ordered InSe0.875S0.125 in P3m1, #156, neutral F_i center, 48-atom supercell, referenced to the pure elements
functional: r2SCAN+D3(BJ)
E_f: -2.55 eV

ScTiSnN in P63mc, neutral N vacancy, 32-atom cell, from the pure elements
functional: DFT (LDA)
remark: doubtful: it includes the strain energy of another functional's geometry
E_f: 5.34 eV

MgTaRu2 in Fm-3m, #225, neutral Mg_Ta center, 32-atom supercell, referenced to the pure elements
functional: DFT-PBEsol
E_f: 2.09 eV

BaCaZnIn in F-43m, neutral H interstitial, 32-atom cell, from the pure elements
functional: r2SCAN+SOC
remark: doubtful: it includes the strain energy of another functional's geometry
E_f: -0.30 eV